Simulation summary

At the HISS+SOC level, Ba2PN3(001) (space group P-1, #2) (18.8 Å film) shows an EA of 0.87 eV.

According to HSE, an ultrathin sheet of ordered GaTe0.5S0.5 (remark: doubtful) has an EA of 3.55 eV.